{"compound": "La2BaO4", "space_group": "Pnma", "system": "metal: Al, role: anode", "method": "r²SCAN", "mean voltage with Al down to 0.05 V [V]": 0.13, "capacity for Al down to 0.05 V [mAh/g]": 1342, "change of volume with Al down to 0.05 V [%]": 126}